{"compound": "FeCo₂Zn", "space_group": "P4/mmm", "method": "PBE", "C12 [GPa]": 139.6, "C13 [GPa]": 144.4, "C33 [GPa]": 177.0, "C44 [GPa]": 125.6, "maximum spin magnetic moment on a single atom [μB]": 2.666, "ν_VRH": 0.309}